Computed values

| Compound | Space group | System | Functional | Remark | Result |
|---|---|---|---|---|---|
| monoclinic SnGeSb4Se4Te4 | #8 | - | optB88-vdW | - | cell volume per atom 31.1 Å3/atom |
| CoNiSi2 | Pmc21 | - | PET-OMat-S (machine-learned potential) | - | cell volume per atom 11.9 Å3/atom |
| rock-salt RbBr | Fm-3m | (110) surface, 19.4 Å film | r2SCAN | - | EA 1.24 eV |
| tetragonal Co2NiCu | #139 | - | PBEsol | - | a 3.442 Å; c-axis lattice parameter 7.235 Å; mass density 9.304 g/cm^3; mean nearest-neighbour (NN) spacing 2.434 Å; closest atom–atom distance 2.434 Å |
| Cs | Fm-3m | - | PBE+D3(BJ) | - | DOS within ~0.2 eV of EF 1.234 states/eV per atom; mean Fermi speed 5.477 10⁵ m/s |
| Heusler LiAg2In | #225 | manganese on the lithium site, 1 in 8 | MACE-MPA-0 (machine-learned potential) | - | substitution energy 1.32 eV |
| MoSe2 (molybdenum diselenide) | - | phosphorus on the selenium site in a sheet, 12.5% P | HSE03 | - | WF 5.54 eV |
| hexagonal Mn3Co3AsSbP | #174 | - | MACE-MPA-0 (machine-learned potential) | - | bulk elastic modulus 133 GPa |
| hexagonal NbWSe4 | #187 | - | rVV10 | - | a 3.427 Å; c-axis lattice parameter 13.05 Å |
| tetragonal SrCaSbI | #123 | (110) facet, 9.9 Å film | WC | - | calculated lowest direct bandgap 0.411 eV |
| CaZnBiF | P4/nmm | - | r2SCAN | - | cell volume per atom 20.8 Å3/atom |
| trigonal Ga3Al3As2PSb3 | #157 | (10-10) facet, 18.8 Å film | PET-OMat-S (machine-learned potential) | - | surface energy 0.42 J/m^2 |
| AgAlO2 | P63/mmc | F substituting for O, 1 in 16 | PBEsol | - | a 2.878 Å; c-axis lattice parameter 12.45 Å; average bond length at the dopant site (4 nearest neighbors) 2.090 Å; lattice volume change on a per-atom basis 1.928 % |
| hexagonal BN (boron nitride) | #187 | neutral nitrogen vacancy defect (site 1 of 2), 48-atom cell | LDA | doubtful: the moment doesn't fit the electron count, so bands are partly filled on this k-mesh | net magnetic moment of the simulation cell (spin only) 0.778 μ_B; maximum atom-resolved spin moment 0.136 μ_B |
| RhCo | - | (001) surface slab, about 8 Å thick ({10-11} on the underlying hexagonal axes), with Ru for the outermost Co | r2SCAN | doubtful | WF 5.03 eV |
| Mg3Sn | - | (0001) surface slab, about 10 Å thick, with Cd for the outermost Mg | PBEsol | - | mean nearest-neighbour (NN) spacing 3.105 Å; vertical distance between the top and bottom atoms 7.830 Å; nearest-neighbour distance from a substitution site to the rest of the slab 3.144 Å |